Sr2RuSnO6 [C2/m, no. 12], under uniaxial strain of +1% in the [100] direction / DFT-PBEsol / maximum first-shell bond length around tin: 2.067 Å / mean lateral strain ε_lat: -0.320 %
InGa3As2Sb2 [Pm, no. 6], biaxially strained by -2% in the (001) plane / DFT-PBE / volume per atom: 27.7 Å³ per atom
Li2GaBO4 [C2/m, no. 12] / DFT-PBEsol / heat of formation: -1.87 eV atom⁻¹
CuF2, sheet, -1.2% biaxial strain in its plane / DFT-r2SCAN / conduction band minimum below the vacuum level: 6.43 eV
CdZn4Se5 [R3m, no. 160], biaxially strained by -1% in the (0001) plane / DFT-PBEsol / out-of-plane strain ε_⊥ for the (0001) orientation: 0.713 %
CuI, sheet, uniaxial strain ε_yy = +3%, y in-plane and ⊥ shortest lattice vector / HSEsol / E_vac − E_VBM: 5.82 eV
cubic CsPbCl3 / GW (G₀W₀@LDA) / theoretical direct band gap: 3.213 eV
HfZr3Se8 [P-43m, no. 215] / AM05 / electron effective mass: 0.23 m_0